Calculated properties

| formula | system | functional | remark | result |
|---|---|---|---|---|
| oxygen ingress at the Al/Ru-terminated (110) face of RuAl | most weakly bound atom of a 5.3 atoms/nm² O adlayer (4 per cell), the rest remaining adsorbed, from its most stable subsurface site within 2.15 Å of the surface to its most stable site at a depth of 2.15–4.3 Å | RPBE + harmonic transition-state theory on rescaled rev-vdW-DF2 geometries and vibrations | not checked against measurements | log10 of the rate constant in s⁻¹ (200 °C) -4.4; log10 of the rate constant in s⁻¹ (300 °C) -1.4; log10 of the rate constant in s⁻¹ (400 °C) 0.7 |
| inward diffusion of B at the Al-terminated γ-TiAl(110) surface | indices of the four-atom cell, 1.5 B atoms/nm², from its most stable site up to 2.15 Å deep to that 2.15 to 5 Å deep | BEEF-vdW + harmonic transition-state theory on rescaled rev-vdW-DF2 geometries and vibrations | not checked against measurements; a whole plane shifted sideways, so it may depend on the slab's size | log10 of the rate constant in s⁻¹ (200 °C) -10.2; log10 of the rate constant in s⁻¹ (300 °C) -6.1; log10 of the rate constant in s⁻¹ (400 °C) -3.2 |
| inward diffusion of N at the Si/Ti-terminated TiSi(210) surface | axes b < c < a, the most weakly bound atom of an adsorbed layer of 5.1 N atoms/nm² (5 per cell), with the others left on the surface, from its most stable site up to 2.15 Å deep to that 2.15 to 4.3 Å deep | BEEF-vdW + harmonic transition-state theory on rescaled rev-vdW-DF2 geometries and vibrations | not checked against measurements | log10 of the rate constant in s⁻¹ (200 °C) -5.0; log10 of the rate constant in s⁻¹ (300 °C) -1.8; log10 of the rate constant in s⁻¹ (400 °C) 0.4 |
| oxygen ingress at the Co/Si-terminated (110) face of CoSi2 | 1.2 × 10¹⁴ O atoms/cm², from the preferred adsorption site to the preferred site up to 2.15 Å below the surface | BEEF-vdW + harmonic transition-state theory on rescaled rev-vdW-DF2 geometries and vibrations | not checked against measurements; a lower route may have been missed | log10 of the rate constant in s⁻¹ (200 °C) -23.6; log10 of the rate constant in s⁻¹ (300 °C) -17.2; log10 of the rate constant in s⁻¹ (400 °C) -12.8 |
| outward diffusion of C at the N-terminated ε-TaN(10-11) surface | 1.2 C atoms/nm², from its most stable site up to 2.15 Å deep to that on the surface | r2SCAN+rVV10 + harmonic transition-state theory on rescaled rev-vdW-DF2 geometries and vibrations | not checked against measurements; a host atom moved far off its site; metastable, as a structure with a displaced host atom lies lower; rough, as the saddle is mainly a motion of other atoms | log10 of the rate constant in s⁻¹ (200 °C) -0.7; log10 of the rate constant in s⁻¹ (300 °C) 1.7; log10 of the rate constant in s⁻¹ (400 °C) 3.4 |
| Si52N56H16 supercell representing Si-rich amorphous SiN:H with 13 at% H | reaction Si-Si + H2 → Si-H + H-Si of one molecule with one Si-Si bond, breaking one 2.26 Å bond picked to give a low-energy transition state, where the target Si bonds to 3 N and 1 Si and the outgoing Si to 3 N and 1 Si, making angles of 96°, 109° and 122° with the bond being broken | transition-state theory on r2SCAN+rVV10 | not checked against measurements; the glass is a bond-switching model; may be several orders of magnitude too high; a higher saddle may lie on the way; no tunnelling or back reaction | log10 of the rate constant in s⁻¹ (once the molecule is beside the bond, 25 °C) -23.6; log10 of the rate per bond in s⁻¹ (in equilibrium with the gas at 1 bar, 25 °C) -25.2 |
| inward hopping of Cl at the Cu (111) facet | 2.0 Cl atoms/nm², from the most stable surface site to the most stable site 2.15–4.3 Å below the surface | BEEF-vdW + harmonic transition-state theory on rescaled rev-vdW-DF2 geometries and vibrations | not checked against measurements; a whole plane shifted sideways, so it may depend on the slab's size; the saddle leads to a state with a displaced host atom | log10 of the rate constant in s⁻¹ (200 °C) -35.6; log10 of the rate constant in s⁻¹ (300 °C) -27.3; log10 of the rate constant in s⁻¹ (400 °C) -21.4 |
| GeO2 glass | reaction Ge-O + HCl → Ge-Cl + H-O of one molecule with one Ge-O bond, one bond chosen as representative, 1.74 Å long, coordination 4 O at the attacked Ge and 2 Ge at the leaving O, angle at that O 127° | transition-state theory on r2SCAN+rVV10 | not checked against measurements; a learned potential made the glass; other bonds change too; may be several orders of magnitude too high; rough, as the saddle's unstable mode wasn't resolved; the attacked bond doesn't fully break; a higher saddle may lie on the way; no tunnelling or back reaction | log10 of the rate constant in s⁻¹ (once the molecule is beside the bond, 25 °C) -6.7; log10 of the rate per bond in s⁻¹ (in equilibrium with the gas at 1 bar, 25 °C) -7.0 |
| WO3 glass | reaction W-O + H2 → W-H + H-O of one molecule with one W-O bond, at one 1.7 Å bond picked for a low product, with the attacked W bonded to 4 O, and the leaving O to 1 W | transition-state theory on r2SCAN+rVV10 | not checked against measurements; a learned potential made the glass; its cells are open ones, with large voids; may be several orders of magnitude too high; the search is unsure in glasses with a metal; reducing the cations instead may be far more favourable; the attacked bond doesn't fully break; no tunnelling or back reaction | log10 of the rate constant in s⁻¹ (once the molecule is beside the bond, 25 °C) -12.4; log10 of the rate per bond in s⁻¹ (in equilibrium with the gas at 1 bar, 25 °C) -16.2 |
| Y2O3 glass | reaction Y-O + H2 → Y-H + H-O of one molecule with one Y-O bond, one bond chosen for a low-lying TS, d(Y–O) = 2.32 Å, ∠Y–O–Y = 96° and 131° from this bond, 6 O on the attacked Y, 3 Y on the leaving O | transition-state theory on r2SCAN+rVV10 | not checked against measurements; a learned potential made the glass; other bonds change too; may be several orders of magnitude too high; the search is unsure in glasses with a metal; includes the molecule's move from another atom, where it may react more easily; no tunnelling or back reaction | log10 of the rate constant in s⁻¹ (once the molecule is beside the bond, 25 °C) 12.1 |
| amorphous Si40O70 cell representing SiOₓ at x = 1.75 | reaction Si-O + H2 → Si-H + H-O of one molecule with one Si-O bond, for a representative 1.63 Å Si–O bond, attacked Si coordinated by 3 O and 1 Si, leaving O by 2 Si, Si–O–Si angle 144° | transition-state theory on r2SCAN+rVV10 | not checked against measurements; the glass is a bond-switching model; may be several orders of magnitude too high; no tunnelling or back reaction | log10 of the rate constant in s⁻¹ (once the molecule is beside the bond, 25 °C) -42.1; log10 of the rate per bond in s⁻¹ (in equilibrium with the gas at 1 bar, 25 °C) -43.7 |
| inward O diffusion at the δ-Ni2Si(100) surface with Ni termination | b < a < c setting, least strongly bound atom of a 9.6 nm⁻² O adlayer (5/cell), the rest staying adsorbed, lowest-energy surface site → lowest-energy site ≤ 2.15 Å deep | BEEF-vdW + harmonic transition-state theory on rescaled rev-vdW-DF2 geometries and vibrations | not checked against measurements; metastable, as a structure with another adatom moved lies lower; magnetic, but relaxed without spin; the highest saddle may be that of a move along the surface; the saddle leads to a state with another adatom moved | log10 of the rate constant in s⁻¹ (200 °C) 5.0; log10 of the rate constant in s⁻¹ (300 °C) 6.5; log10 of the rate constant in s⁻¹ (400 °C) 7.5 |
| Hf2Si2O5N2 glass | reaction Si-O + NH3 → Si-NH2 + H-O of one molecule with one Si-O bond, one typical bond, r = 1.6 Å, attacked Si with CN_O = 2 and CN_N = 2, leaving O with CN_Si = 1 and CN_Hf = 2, leaving-atom angles to the bond 94°/154° | transition-state theory on r2SCAN+rVV10 | not checked against measurements; a learned potential made the glass; other bonds change too; may be several orders of magnitude too high; the search is unsure in glasses with a metal; the highest of 3 saddles; includes the molecule's move from another atom, where it may react more easily; rough, as the saddle's unstable mode wasn't resolved; a higher saddle may lie on the way; no tunnelling or back reaction | log10 of the rate constant in s⁻¹ (once the molecule is beside the bond, 25 °C) -23.9 |
| outward diffusion of C at the ferromagnetic Ni(111) surface | carbon at 2.1 atoms/nm², resurfacing from the most favorable site at most 2.15 Å deep to the most favorable surface site | r2SCAN+rVV10 + harmonic transition-state theory on rescaled rev-vdW-DF2 geometries and vibrations | the same calculation in rev-vdW-DF2 missed its lab check | log10 of the rate constant in s⁻¹ (200 °C) -0.3; log10 of the rate constant in s⁻¹ (300 °C) 2.0; log10 of the rate constant in s⁻¹ (400 °C) 3.7 |
| Nb2O5 glass | reaction Nb-O + H2 → Nb-H + H-O of one molecule with one Nb-O bond, one bond chosen as representative, 1.89 Å long, coordination 7 O at the attacked Nb and 2 Nb at the leaving O, angle at that O 139° | transition-state theory on r2SCAN+rVV10 | not checked against measurements; a learned potential made the glass; other bonds change too; the search is unsure in glasses with a metal; reducing the cations instead may be far more favourable; the attacked bond doesn't fully break; no tunnelling or back reaction | log10 of the rate constant in s⁻¹ (once the molecule is beside the bond, 400 °C) -2.6; log10 of the rate per bond in s⁻¹ (in equilibrium with the gas at 1 bar, 400 °C) -8.5; log10 of the rate constant in s⁻¹ (once the molecule is beside the bond, 900 °C) 3.3; log10 of the rate per bond in s⁻¹ (in equilibrium with the gas at 1 bar, 900 °C) -2.1 |
| migration of atomic sulfur out toward the stepped (211) face of rhodium | sulfur at 1.4 atoms/nm², resurfacing from the most favorable site at most 2.15 Å deep to the most favorable surface site | BEEF-vdW + harmonic transition-state theory on rescaled rev-vdW-DF2 geometries and vibrations | not checked against measurements; a host atom moved far off its site; rough, as the saddle is mainly a motion of other atoms; the saddle leads to a state with a displaced host atom | log10 of the rate constant in s⁻¹ (200 °C) 10.3; log10 of the rate constant in s⁻¹ (300 °C) 10.8; log10 of the rate constant in s⁻¹ (400 °C) 11.1 |
| fluorine ingress at the Si/Ti-terminated (0001) face of Ti5Si3 | 2.1 × 10¹⁴ F atoms/cm², from the preferred adsorption site to the preferred site up to 2.15 Å below the surface | BEEF-vdW + harmonic transition-state theory on rescaled rev-vdW-DF2 geometries and vibrations | not checked against measurements; not fully relaxed | log10 of the rate constant in s⁻¹ (200 °C) -8.8; log10 of the rate constant in s⁻¹ (300 °C) -5.1; log10 of the rate constant in s⁻¹ (400 °C) -2.4 |
| outdiffusion of oxygen at the TaSi2(10-12) surface with Si termination | O coverage 9.8 atoms/nm² (10 per cell), most weakly bound atom moving from its most stable subsurface site (depth ≤ 2.15 Å) to its most stable surface site, the rest staying adsorbed | rev-vdW-DF2 + harmonic transition-state theory | not checked against measurements; a whole plane shifted sideways, so it may depend on the slab's size | log10 of the rate constant in s⁻¹ (200 °C) -13.2; log10 of the rate constant in s⁻¹ (300 °C) -8.6; log10 of the rate constant in s⁻¹ (400 °C) -5.4 |
| outward diffusion of N at the Ni/Si-terminated NiSi(010) surface | axes b < a < c, 1.7 N atoms/nm², from its most stable site up to 2.15 Å deep to that on the surface | RPBE + harmonic transition-state theory on rescaled rev-vdW-DF2 geometries and vibrations | not checked against measurements; a host atom moved far off its site; metastable, as a structure with a displaced host atom lies lower; a whole plane shifted sideways, so it may depend on the slab's size | log10 of the rate constant in s⁻¹ (200 °C) 12.2; log10 of the rate constant in s⁻¹ (300 °C) 12.3; log10 of the rate constant in s⁻¹ (400 °C) 12.4 |
| outward hopping of atomic N at the Ru(10-11) facet | N coverage 4.5 atoms/nm² (3 per cell), most weakly bound atom moving from its most stable subsurface site (depth ≤ 2.15 Å) to its most stable surface site, the rest staying adsorbed | RPBE + harmonic transition-state theory on rescaled rev-vdW-DF2 geometries and vibrations | not checked against measurements; almost no barrier, so only a formal rate | log10 of the rate constant in s⁻¹ (200 °C) 13.0; log10 of the rate constant in s⁻¹ (300 °C) 13.1; log10 of the rate constant in s⁻¹ (400 °C) 13.1 |
| inward diffusion of B at the Si-terminated NiSi2(111) surface | 2.0 B atoms/nm², from its most stable site up to 2.58 Å deep to that 2.58 to 5.16 Å deep | RPBE + harmonic transition-state theory on rescaled rev-vdW-DF2 geometries and vibrations | not checked against measurements; a host atom moved far off its site; metastable, as a structure with a displaced host atom lies lower; a lower minimum on the outer side makes the barrier from there higher; the saddle leads to a state with a displaced host atom | log10 of the rate constant in s⁻¹ (200 °C) 4.2; log10 of the rate constant in s⁻¹ (300 °C) 5.8; log10 of the rate constant in s⁻¹ (400 °C) 6.8 |
| outward diffusion of O at the Mo/Si-terminated tetragonal MoSi2(110) surface | oxygen at 1.9 atoms/nm², resurfacing from the most favorable site at most 2.15 Å deep to the most favorable surface site | r2SCAN+rVV10 + harmonic transition-state theory on rescaled rev-vdW-DF2 geometries and vibrations | not checked against measurements; a host atom moved far off its site; almost no barrier, so only a formal rate | log10 of the rate constant in s⁻¹ (200 °C) 13.0; log10 of the rate constant in s⁻¹ (300 °C) 13.0; log10 of the rate constant in s⁻¹ (400 °C) 13.0 |
| hydrogenated a-SiC containing 42 atom % H (Si40C44H60 supercell) | reaction Si-Si + CH3OH → Si-OCH3 + H-Si of one molecule with one Si-Si bond, reaction at one typical bond 2.47 Å long, with 3 C and 1 Si around the attacked silicon and 3 C and 1 Si around the outgoing one, whose remaining bonds lie 101°, 110° and 119° from the reacting bond | transition-state theory on r2SCAN+rVV10 | not checked against measurements; the glass is a bond-switching model; may be several orders of magnitude too high; no tunnelling or back reaction | log10 of the rate constant in s⁻¹ (once the molecule is beside the bond, 25 °C) 0.8; log10 of the rate per bond in s⁻¹ (in equilibrium with the gas at 1 bar, 25 °C) -44.1 |
| amorphous Si44O66 cell representing SiOₓ at x = 1.5 | reaction Si-O + H2 → Si-H + H-O of one molecule with one Si-O bond, one bond chosen as representative, 1.6 Å long, coordination 4 O at the attacked Si and 2 Si at the leaving O, angle at that O 156° | transition-state theory on r2SCAN+rVV10 | not checked against measurements; the glass is a bond-switching model; may be several orders of magnitude too high; the attacked bond doesn't fully break; a higher saddle may lie on the way; no tunnelling or back reaction | log10 of the rate constant in s⁻¹ (once the molecule is beside the bond, 25 °C) -27.1; log10 of the rate per bond in s⁻¹ (in equilibrium with the gas at 1 bar, 25 °C) -37.4 |